Simulation summary

Formula; Symmetry; Method; K_0 [GPa]
ZrIrGe; P-6m2; DFT-PBEsol; 196